Computed values

a-InGaZnO (In:Ga:Zn = 1:3:6), Zn atom (with a share of the trapped electrons; neighbours O at 1.90, 2.06 and 2.10 Å; nearest metal In at 2.58 Å; 5.87 Å from the defect) at an O vacancy holding one H (charge -1; as H on metal; the missing O was bonded to 1 In, 1 Ga and 1 Zn; nearest metals Ga at 2.1 Å, Zn at 2.3 Å, Zn at 3.1 Å, In at 3.4 Å and Zn at 3.5 Å) by DFT (r2SCAN) (remark: not checked against measurements; a learned potential made the glass; it may ionize in a larger cell; metals trap two of the electrons, and in HSE06 such forms are almost never as stable as charge +1; without the cell's charged background, about 0.2 eV higher per unit of positive charge; with the core hole its sign may differ) -> Zn 1s XPS binding energy shift (initial-state approximation) referenced to the mean of all Zn sites in the defect-free film 0.54 eV, change in the atom's initial-state Zn 1s binding energy on introducing the defect -0.07 eV
rhombohedral SnMo₆Se₈ in R3̄, r2SCAN structure by LAK -> areal ballistic conductance for transport normal to the (0001) plane 0.144 ×10¹⁵ S/m², areal ballistic conductance for transport normal to the (101̄0) plane 0.110 ×10¹⁵ S/m², areal ballistic conductance for transport normal to the (112̄0) plane 0.109 ×10¹⁵ S/m², areal ballistic conductance for transport normal to the (101̄1) plane 0.124 ×10¹⁵ S/m²
F⁻-mediated splitting of Si(OH)₃-OSi(OH)₃ (SiO₂ model cluster) at its Si–O bond under aqueous conditions, 3 further explicit waters, etchant at 1 mol/L, associative path by B3LYP-D4/C-PCM (remark: this method missed its lab check) -> G(top) − G(bottom) at 25 °C for the two points that set the ωB97M-V barrier 74.1 kJ/mol
gas-phase dissociative ionization e⁻ + SiH(OEt)3 → Si(OEt)3 + H⁺ + 2 e⁻ by ωB97M-V//ωB97X-D3(BJ) (remark: not checked against measurements) -> minimum energy thermochemically required for the reaction at 0 K 17.63 eV
amorphous In-Ga-Zn oxide (In:Ga:Zn = 1:1:2), Ga atom (bonded to 4 O at 1.83 to 1.85 Å), defect-free, quenched sample 3 by LAK on r2SCAN geometries (remark: such values missed their lab check; a learned potential made the glass) -> ⁷¹Ga C_Q 6.2 MHz
β-Si₃N₄, interstitial Ti diffusion, path: the lowest for long-range travel along one line, charge +2 by DFT (r2SCAN) (remark: the supercell may bias an open shell's anisotropy; not checked against measurements) -> migration energy Em at ΔV/V0 = -1.5% (hydrostatic) 0.690 eV, migration energy Em at ΔV/V0 = +1.5% (hydrostatic) 0.684 eV, diffusion barrier at -2% equibiaxial strain in the (001) plane 0.761 eV, diffusion barrier at +2% equibiaxial strain in the (001) plane 0.612 eV, migration energy at -1% strain under uniaxial stress along [100], most favorable orientation 0.642 eV, migration energy at +1% strain under uniaxial stress along [100], most favorable orientation 0.606 eV
water attack on a Si(OH)₂F-CH₂SiH₃ cluster representing SiC or SiCO with Si–C bond rupture in aqueous medium, 3 further explicit waters, in pure water, associative path by DLPNO-CCSD(T)/CBS//B3LYP-D4 plus ωB97M-V/SMD solvation (remark: this method missed its lab check) -> ΔG‡ at 25 °C (maximum rise in G from the reactants or any prior minimum) 184.9 kJ/mol, log10 of the Eyring rate constant per bond (s⁻¹) in pure water at 25 °C -19.6
hydroxylated wurtzite ZnO(0001), with 5.6 bridging OH per nm², etch step *Zn + *OH + HF(g) → *Zn-F + H2O(g) (HF turning OH into H2O), 1.08 nm² cell by transition-state theory on r2SCAN+rVV10 (remark: not checked against measurements; a higher saddle may lie on the way; the polar slab has an unscreened field; the products lie above the transition state; the saddle covers only a later part of the step) -> log10 of the rate constant of crossing the barrier in s⁻¹ from the start of the path, 25 °C 10.0, log10 of the rate constant of crossing the barrier in s⁻¹ from the start of the path, 250 °C 11.3, log10 of the rate constant of crossing the barrier in s⁻¹ from the start of the path, 600 °C 12.0
pristine Mo(110), Mo(CO)6 adsorbed on a full inhibitor layer of hexanethiol (bound by HexSH → C6H13* + S* + ½ H2; 2.6 per nm²), less one molecule per cell,, 1.54 nm² cell by optB88-vdW//r2SCAN+rVV10 (remark: not checked against measurements; the adsorbed molecule has taken so much charge that it has all but reacted) -> molecular adsorption energy (negative if bound) -4.29 eV
bare W(110) surface, Si atom (in ClSi; bonded to Cl, and to 4 W of the surface) of reacted SiCl4 (split into ClSi (on W) and 3 × Cl (on W)), coverage 0.88 per nm² by PBEsol ΔSCF on r2SCAN+rVV10 geometries (remark: its lab check passed, but had no case like this; other products may be lower) -> Fermi-referenced Si 2p3/2 XPS binding energy calibrated to a single measured peak 99.53 eV
reaction Ti(N(CH3)2)2(NH)Cl2* → Ti(N(CH3)2)2(NH)Cl* + Cl* on N/Ti-terminated TiN(100) by optB88-vdW//rev-vdW-DF2 (remark: this method puts whole depositions too far uphill) -> reaction energy E_rxn, non-interacting separate adsorbates -0.23 eV
InAs, Mg(In) defect by r2SCAN+rVV10 -> Bader charge of the Mg atom in charge state -1 1.59 e
amorphous InGaZnO4 (cooled at 270 K/ps), O atom (bonded to 1 In, 1 Ga and 1 Zn; 3.83 Å from the defect) (the lower in coupling of 2 such) at an O vacancy (charge +2; the missing O was bonded to 2 In and 1 Zn; nearest metals Zn at 2.0 Å, In at 2.5 Å, In at 2.6 Å, Zn at 2.8 Å and Zn at 3.0 Å) by DFT (r2SCAN) (remark: such values missed their lab check; a learned potential made the glass; includes a lasting rearrangement of the glass; the sign means little, as η is near 1) -> ¹⁷O quadrupolar coupling constant C_Q 4.53 MHz, electric field gradient asymmetry parameter 0.90
cubic Mo₃Si in Pm3̄n, site-exchange disorder, long-range order parameter 0.89, where 1 is ordered and 0 random by DFT-PBEsol -> minimum interatomic distance r_min for Si-Si pairs 2.56 Å, minimum interatomic distance r_min for Si-Mo pairs 2.36 Å, minimum interatomic distance r_min for Mo-Mo pairs 2.39 Å
LuCuAs2 in P4/nmm, r2SCAN structure by HSE06 + Boltzmann transport with a constant relaxation time (remark: the same calculation in r2SCAN missed its lab check on Hall coefficients for a constant mean free path; the mean Hall coefficient's sign depends on the scattering that is assumed; so anisotropic that a polycrystal's value can lie far from the mean; numerically unsure, as it hardly conducts in one direction) -> ordinary low-field Hall coefficient RH for B ∥ a at 295 K (negative for electrons) -11.6 ×10⁻¹⁰ m³/C, 295 K low-field ordinary Hall coefficient (B along c, electrons negative, holes positive) 0.410 ×10⁻¹⁰ m³/C, direction-averaged ordinary low-field Hall coefficient RH at 295 K (negative for electrons) -7.58 ×10⁻¹⁰ m³/C
one Cl2 molecule on free-standing pristine hexagonal bilayer SiO2 by transition-state theory on r2SCAN+rVV10 (remark: not checked against measurements; rough, by a factor of ten or more; no tunnelling) -> base-10 logarithm of the membrane-crossing rate per opening in s⁻¹ from the gas phase at 1 bar and 25 °C -22.7, log10 of the permeation rate prefactor (s⁻¹ per pore, from the gas phase at 1 bar, 25 °C) 2.7, base-10 logarithm of the membrane-crossing rate per opening in s⁻¹ from the gas phase at 1 bar and 400 °C -7.9, log10 of the permeation rate prefactor (s⁻¹ per pore, from the gas phase at 1 bar, 400 °C) 3.3
N-doped amorphous In-Ga-O (one N_O, In:Ga = 1:1), mean over sites by hybrid DFT (HSE06) (remark: a learned potential made the glass; not checked against measurements, and a related check on crystals missed; a single hole may be bound too weakly) -> (+/0) defect level below the bottom of the conduction band 0.61 eV, (0/-) defect level below the bottom of the conduction band 0.85 eV, (+/0) defect level above the top of the valence band 2.04 eV, (0/-) defect level above the top of the valence band 1.80 eV
substrate-free 1L 1T-ZrS₂ containing an intralayer H interstitial by r2SCAN+rVV10 (remark: depends on the cell's size; the same atoms are lower as another defect; not checked against measurements) -> formation enthalpy of the neutral defect with respect to H₂(g) 1.65 eV
the gas-phase ion-pair formation e⁻ + ClNO2 → ClNO⁺ (as loosely held pieces) + O⁻ + e⁻ by ωB97M-V//ωB97X-D3(BJ) (remark: not checked against measurements) -> minimum energy thermochemically required for the reaction at 0 K 12.08 eV
Σ9 (111)/(-1-15)[1-10] asymmetric tilt grain boundary in fluorite CoSi2 by RPBE (remark: not checked against measurements; may include another fault beside the boundary; a lower structure may exist) -> grain boundary energy 0.826 J/m2
isolated system of one neutral germanium atom and one neutral silver atom, lowest electronic state found, head-on collision, by centre-of-mass energy by scalar-relativistic PBE0 (remark: not checked against measurements) -> distance of closest approach at 1 eV 1.885 Å, distance of closest approach at 3 eV 1.777 Å, distance of closest approach at 10 eV 1.585 Å, distance of closest approach at 30 eV 1.363 Å, distance of closest approach at 100 eV 1.110 Å, distance of closest approach at 300 eV 0.878 Å
gaseous As(NH2), name: amidoarsenic by ωB97M-V without VV10//ωB97X-D3(BJ) (remark: not checked against measurements; a ground state's spin is unsure) -> isotropic static electronic polarizability 6.43 Å³
the aqueous cleavage of the Si-H bond of Si(OSiH3)(SiH3)(OH)-H (a cluster model of silicon with oxygen) by F⁻, 3 further explicit waters, etchant at 1 mol/L, associative path by r2SCAN-D4/SMD//B3LYP-D4 (remark: this method missed its lab check) -> Gibbs free energy of the reactant complex relative to the separated reactants at 25 °C 18.3 kJ/mol, Gibbs free energy of the first transition state (Si-F bond formation) relative to the separated reactants at 25 °C 31.6 kJ/mol, Gibbs free energy change for forming the intermediate adduct from the separated reactants at 25 °C 20.5 kJ/mol, Gibbs free energy of TS2 (Si–H cleavage and 2 H transfers) relative to the separated reactants at 25 °C 47.6 kJ/mol, ΔG of the product complex vs. separated reactants (25 °C) -78.2 kJ/mol
t-phase ZrO₂ (space group P42/nmc) with 6.25 cation% Si, clamped to the polar phase's (001) plane at 0% biaxial strain, in its own lowest orientation, one quasi-random Zr30Si2O64 cell by r2SCAN+rVV10 (remark: the tetragonal cell is distorted, and is tetragonal only on average) -> Z*(Si), mean 3.93 e, Z*(Zr), mean 5.35 e, Z*(O), mean -2.63 e
formation of the ZrCl₂⁺/Br⁻ ion pair in electron collisions with free ZrCl₂Br molecules by ωB97M-V//ωB97X-D3(BJ) (remark: not checked against measurements) -> minimum energy thermochemically required for the reaction at 0 K 8.49 eV
O_ad on free-standing ML WSi₂N₄ by rev-vdW-DF2 -> q at EF = E_VBM + Eg/2 -1 e
InF₃ surface with (011̄2) orientation, reaction In* + 3 F* + 2 HCl(g) → In vacancy + InFCl2(g) + 2 HF(g) at a top In atom (originally bonded to 6 F), 1.17 nm² cell by RPBE//r2SCAN+rVV10 (remark: r2SCAN+rVV10 missed its lab check on which materials etch) -> overall ΔE per removed atom 2.18 eV
carbon-doped oxide (SiCOH) with two CH3 for every three Si (amorphous Si₂₇C₁₈O₄₅H₅₄ model), reaction Si-CH3 + H2O → Si-OH + CH4 of one molecule with one Si-CH3 bond, at one 1.84 Å bond picked as typical, with the attacked Si bonded to 3 O and 1 C, and the leaving C to 3 H and 1 Si at angles of 110°, 111° and 111° to the bond by r2SCAN on r2SCAN+rVV10 geometries (remark: the same calculation in r2SCAN+rVV10 missed its lab check on reaction energies; the glass is a bond-switching model) -> reaction energy (relative to the gas-phase molecule and pristine glass, by-product in the gas phase, negative if exothermic) -1.21 eV
the second transition state in the aqueous cleavage of the Al-O bond of Al(OH)2(H2O)-OSi(OH)3 (a cluster model of a silicate of Al) by NH2OH (by its O), 3 further explicit waters, etchant at 1 mol/L, a path on which the metal first binds the new group; at this point: 2 H transfers by ωB97M-V/SMD//B3LYP-D4 -> Wiberg bond order (WBO) of the aluminum–oxygen bond to the leaving group 0.37, IAO net charge q(Al) of the central atom 1.44 e, leaving O atom charge (IAO) -0.99 e
reaction InCl₂(AsH₃)(g) + e⁻ → InCl₂⁺(g) + AsH₃(g) + 2e⁻ by CCSD(T)//ωB97X-D3(BJ) (remark: not checked against measurements) -> minimum energy thermochemically required for the reaction at 0 K 8.45 eV
non-crystalline Ga₂O₃, Ga atom (bonded to 4 O; 3.71 Å from the defect) at an O vacancy (charge +2; the missing O was bonded to 3 Ga; nearest metals Ga at 2.0 Å, Ga at 2.1 Å, Ga at 2.7 Å, Ga at 3.0 Å and Ga at 3.0 Å) by LAK on r2SCAN geometries (remark: such values missed their lab check; a learned potential made the glass) -> ⁷¹Ga C_Q 16.8 MHz
amorphous gallium zinc oxide with an atomic Ga:Zn ratio of 1:2, O atom (bonded to 1 Ga and 2 Zn; 2.77 Å from the defect) at interstitial H (charge -1; as H on metal; nearest metals Zn at 1.6 Å, Zn at 1.7 Å, Zn at 2.9 Å, Ga at 3.0 Å and Zn at 3.2 Å) by DFT (r2SCAN) (remark: such values missed their lab check; a learned potential made the glass; usually not the lowest form at this charge) -> ¹⁷O quadrupolar coupling constant C_Q -2.54 MHz, electric field gradient asymmetry parameter 0.82